{"compound": "zinc-blende gallium arsenide", "system": "point defect Co_Ga, charge -1, spin 3/2, about Td symmetry, nucleus: As with 4 Ga at 2.45 to 2.46 Å, 10.12 Å from the atom with the most spin, mean of 12 alike", "method": "HSE06 hybrid DFT", "remark": "the isotropic part lacks core polarization; in a test radical the isotropic part was over 25% off the all-electron value", "⁷⁵As hyperfine principal component A1 (ordered by increasing magnitude) [MHz]": 1.38, "⁷⁵As A-tensor principal value (second largest in magnitude) [MHz]": 1.38, "⁷⁵As principal hyperfine coupling constant of largest magnitude [MHz]": 1.84}
{"compound": "α-quartz SiO2", "space_group": "P3221", "system": "As on Si's site next to Hf on Si's site, charge 0, spin 1/2, about C1 symmetry, nucleus: As with 4 O at 1.72 to 1.86 Å, part of the defect and with the most spin", "method": "HSE06 hybrid DFT", "remark": "this charge is never the stable one; the isotropic part lacks core polarization; in a test radical the isotropic part was over 25% off the all-electron value", "⁷⁵As hyperfine principal component A1 (ordered by increasing magnitude) [MHz]": 3904, "⁷⁵As A-tensor principal value (second largest in magnitude) [MHz]": 3942, "⁷⁵As principal hyperfine coupling constant of largest magnitude [MHz]": 4238}